Computed values

Crystal, Symmetry, Theory, Density [g/cm³], Mean distance to the nearest neighbour [Å], Lattice constant a [Å], Lattice constant c [Å], Mean distance from the Hf site to its 6 nearest neighbours [Å]
trigonal TaHf₂C₃, P3̄m1, DFT-PBEsol, 13.52, 2.260, 3.212, 7.887, 2.292